H2 adsorbed on a full inhibitor layer of benzenethiol (bound by PhSH → C6H5S* + ½ H2; 2.8 per nm²) on clean TiN(100) surface (1.78 nm² of surface per supercell) was studied in rev-vdW-DF2//r2SCAN+rVV10 (remark: r2SCAN+rVV10 missed its lab check on layers' densities and losses), where its non-dissociative adsorption energy (negative if bound) equals -0.14 eV.
H2 adsorbed on AlN(0001), with NH2 on three in four of the top Al atoms and NH3 on the rest, carrying the product of Mo(PhEt)2 → Mo(PhEt)* + PhEt (1.00 nm² of surface per supercell) was studied in transition-state theory on optB88-vdW//r2SCAN+rVV10 (remark: not checked against measurements; its electronic state is in doubt; the polar slab has an unscreened field; the precursor's own reaction is doubtful), where its Arrhenius E_des for intact molecular desorption at 250 °C equals 0.02 eV, its log10 k_des (k_des in s⁻¹) for desorption of the intact molecule at 150 °C equals 11.8, its log10 k_des (k_des in s⁻¹) for desorption of the intact molecule at 250 °C equals 11.9, its log10 k_des (k_des in s⁻¹) for desorption of the intact molecule at 350 °C equals 11.9 and its log10 k_des (k_des in s⁻¹) for desorption of the intact molecule at 450 °C equals 11.9.